Calculated properties

formula; case; functional; remark; energy of the segregated solute minus that of the solute on a substitutional site in bulk Ir [eV]
Mg solute atom at the [1-10]-axis Σ11 symmetric tilt CSL boundary on the (113) plane of fcc Ir; on the most open Ir site of the GB, 1 solute/0.86 nm²; r²SCAN; this method missed its lab check; -0.21